First-principles data

[r2SCAN on HSE06 geometries] diamond cubic Si in Fd-3m, sulfur–antimony defect pair (S_Si–Sb_Si), charge 0, spin 1/2, about C3v symmetry, nucleus: Si with 4 Si at 2.34 to 2.36 Å, 5.83 Å from the atom with the most spin, mean of 3 alike (remark: the cell is far too small for this state; the isotropic part lacks core polarization): A_iso(²⁹Si) = -19.3 MHz, silicon-29 dipolar hyperfine coupling constant (A∥ − A_iso)/2 = -0.42 MHz
[PBEsol on HSE06 geometries] 4H-SiC in P63mc, germanium–oxygen defect pair (Ge_Si–O_C), 4H polytype, charge +1, spin 1/2, on the hexagonal site of C and the quasi-cubic site of Si, about Cs symmetry, nucleus: Si with 4 C at 1.86 to 1.89 Å, 2.96 Å from the atom with the most spin (remark: the isotropic part lacks core polarization): A_iso(²⁹Si) = -13.8 MHz, silicon-29 dipolar hyperfine coupling constant (A∥ − A_iso)/2 = -1.39 MHz